Computed values

- monoclinic dibromogermane (GeH2Br2) (C2/m), same cell size and shape as GeH2Cl2: rVV10 (remark: doubtful) orientationally averaged effective hole mass (harmonic average) 1.662 m0
- La2WO6 (Pmn21), -1.5% biaxial strain in the (001) plane: GGA-PBEsol (remark: doubtful) orientationally averaged effective hole mass (harmonic average) 2.233 m0
- monoclinic Pb3Sb2O8 (C2/m), biaxial ε∥ = -1.5%, (001) plane: r2SCAN+rVV10 orientationally averaged effective hole mass (harmonic average) 1.411 m0, strain energy per atom 1.814 meV/atom, average of the two in-plane principal stresses (tension taken as positive) -1.055 GPa
- monoclinic ordered Mg2TeI1.5Br0.5 (Cm): r2SCAN+D3(BJ) orientationally averaged effective hole mass (harmonic average) 0.500 m0, shear modulus (VRH average) 13.45 GPa, aggregate Young's modulus Y (VRH) 33.67 GPa, Hill-averaged Poisson ratio 0.252